DFT results

Formula, Space group, Method, B0 [GPa]
Sc6TcPd5, Cmmm, r2SCAN, 124